First-principles data

| Compound | Symmetry | System | Functional | Remark | Result |
|---|---|---|---|---|---|
| MnGe3Se3Te | P4/mmm | - | MACE-MPA-0 (machine-learned potential) | not the ground state | elastic constant C44 22.02 GPa; Poisson's ratio (Hill average) 0.271; longitudinal speed of sound in a polycrystal 4.287 km/s; transverse speed of sound in a polycrystal 2.402 km/s; elastic Debye temperature 279.8 K |
| In2Si2O7 | C2/m | at 6 GPa | PBEsol | - | longest distance from Si to its first shell of neighbours 1.635 Å; change in volume -3.493 % |